Simulation summary

[r²SCAN] CoCuAl4 in C2/m: mean distance from the Co site to its 10 nearest neighbours = 2.595 Å